Calculated properties

β-gallium sesquioxide, C interstitial defect, charge +1, spin 1/2, about C1 symmetry, nucleus: Ga with 6 O at 1.92 to 2.07 Å, 2.68 Å from the atom with the most spin | HSE (remark: this charge is never the stable one) | e²qQ/h for ⁶⁹Ga: -13.6 MHz | asymmetry parameter η: 0.65 | ∫(ρ↑ − ρ↓) dV over the atom's Voronoi cell: 0.013 electrons | integrated s spin density inside the atomic PAW sphere: 0.010 electrons | local p-channel spin population (PAW-sphere projection): 0.007 electrons | d-projected spin magnetization within the atom's PAW sphere: 0.002 electrons
wurtzite gallium mononitride, Au replacing Ga, charge 0, spin 1, about Cs symmetry, nucleus: Ga with 4 N at 1.93 to 1.95 Å, 3.34 Å from the atom with the most spin | r2SCAN on HSE06 geometries (remark: the ground state is unsure) | e²qQ/h for ⁶⁹Ga: 6.40 MHz | ∫(ρ↑ − ρ↓) dV over the atom's Voronoi cell: 0.001 electrons